crystal  space group  functional  average nearest-neighbor distance at the 6-coordinate Ir site [Å]
IrV2NbO8  C2/m  PBE  2.044
Li7Mn4IrO12  C2  r2SCAN  2.075